| Compound | Case | Method | Remark | Result |
|---|---|---|---|---|
| graphite (0001) | one impact of a neutral 48 eV Ar atom, incident along the normal, aimed at a point 0.1 Å from the middle of the widest gap between the top atoms, on a line that passes 1.32 Å from C at the top and 1.36 Å from C at the top, slab at 0 K | r2SCAN molecular dynamics | not checked against measurements; one trajectory, not a mean | kinetic energy of the reflected Ar 7.30 eV; share of its energy that the reflected Ar keeps 15.2 %; exit angle of the reflected Ar (from the normal) 9 degrees; scattering angle of the reflected Ar (from its incident direction) 171 degrees |
| clean Si(100) (p(2×2), buckled dimers) | one impact of a neutral 50 eV Ar atom, incident along the normal, aimed at a point 0.1 Å from the middle of the widest gap between the top atoms, on a line that passes 2.00 Å from Si 1.4 Å below the top and 0.10 Å from Si 2.7 Å below the top, slab at 0 K | r2SCAN molecular dynamics | not checked against measurements; the slab is thin for this impact; one trajectory, not a mean | kinetic energy of the reflected Ar 1.21 eV; share of its energy that the reflected Ar keeps 2.4 %; kinetic energy of the Si ejected from the back 25.72 eV; exit angle of the Si ejected from the back (from the normal) 5 degrees; exit angle of the reflected Ar (from the normal) 8 degrees; scattering angle of the reflected Ar (from its incident direction) 172 degrees |
| a-SiO2 surface at a free OH coverage of 1.4 per nm² | one impact of a neutral 25 eV Ar atom, incident along the normal, on a line that passes 1.52 Å from O 3.6 Å below the top and 1.12 Å from O 6.3 Å below the top, slab at 0 K | r2SCAN molecular dynamics | not checked against measurements; the total energy wasn't well conserved; one trajectory, not a mean; a learned potential made the glass | kinetic energy of the reflected Ar 1.35 eV; share of its energy that the reflected Ar keeps 5.4 % |